With HSE06 on r2SCAN geometries, we obtain for an O atom (neighbours Ga at 1.89 Å (which has 4 O), Zn at 2.05 Å (4 O), In at 2.15 Å (5 O), In at 2.33 Å (4 O); 3.13 Å from the defect) at an O vacancy (charge +1; the missing O was bonded to 2 In and 2 Zn; nearest metals In at 1.8 Å, In at 2.1 Å, Zn at 2.2 Å, Zn at 2.3 Å and Ga at 3.4 Å) in low-density amorphous InGaZnO<sub>4</sub> (5.24 g/cm³) (remark: a learned potential made the glass; this form is never the stable one in HSE06) a s-projected atomic spin population (PAW sphere) of 0.005 electrons and a p-electron spin moment of the atom within its PAW sphere of 0.046 electrons.